cubic Si (space group Fd-3m), Si knock-on, one simulation of a primary knock-on atom with 4 bonds to silicon, 0 K cell of 144 atoms, launched with 15.7 eV roughly 3° off [221] and 19° from head-on toward a bonded neighbor, launch line passing 0.8 Å from the silicon atom 2.2 Å ahead / r2SCAN molecular dynamics (remark: from the last frame, without relaxing) / final number of silicon vacancies (V_Si) 1 / number of displaced atoms remaining (interstitial, off-site or antisite) 2 / number of replacement atoms (excluding antisites) 0.00 / final distance of the primary recoil atom from its original lattice site 0.3 Å